{"compound": "gas-phase ligand exchange MnCp2 + AlH3 → MnHCp + AlH2Cp", "method": "collision-limit rate theory on ωB97M-V//ωB97X-D3(BJ)", "remark": "not checked against measurements; no saddle was found, and the real rate may be far lower; a ground state's spin is unsure", "log10 P_rxn per collision (upper limit, 100 °C, high-P limit)": -3.4, "log10 P_rxn per collision (upper limit, 200 °C, high-P limit)": -2.4, "log10 P_rxn per collision (upper limit, 300 °C, high-P limit)": -1.7, "log10 P_rxn per collision (upper limit, 400 °C, high-P limit)": -1.2}
{"compound": "gas-phase ligand exchange ScCp2Cl + AlCl3 → ScCpCl2 + AlCpCl2", "method": "collision-limit rate theory on ωB97M-V//ωB97X-D3(BJ)", "remark": "not checked against measurements; no saddle was found, and the real rate may be far lower; the pair may be trapped as a complex", "log10 P_rxn per collision (upper limit, 100 °C, high-P limit)": -5.6, "log10 P_rxn per collision (upper limit, 200 °C, high-P limit)": -4.1, "log10 P_rxn per collision (upper limit, 300 °C, high-P limit)": -3.1, "log10 P_rxn per collision (upper limit, 400 °C, high-P limit)": -2.4}
{"compound": "the gas-phase ligand exchange CuI + AlH(CH3)2 → CuH + Al(CH3)2I", "method": "collision-limit rate theory on ωB97M-V//ωB97X-D3(BJ)", "remark": "not checked against measurements; no saddle was found, and the real rate may be far lower; the pair may be trapped as a complex", "log10 P_rxn per collision (upper limit, 100 °C, high-P limit)": -1.0, "log10 P_rxn per collision (upper limit, 200 °C, high-P limit)": -0.9, "log10 P_rxn per collision (upper limit, 300 °C, high-P limit)": -0.9, "log10 P_rxn per collision (upper limit, 400 °C, high-P limit)": -0.8}